Task: estimate the DFT (r2SCAN) result for LaRh₃Y₂ (No. 164).
Answer: energy of formation -0.78 eV per atom

Q: What does DFT (r2SCAN) give for AuNb₂Sn (No. 139)?
A: The energy of formation is -0.21 eV per atom.